| compound | space group | case | functional | computed minimum direct band gap [eV] |
|---|---|---|---|---|
| WMoSeTe3 | P21/m | sheet, 2 layers | optB88-vdW | 1.131 |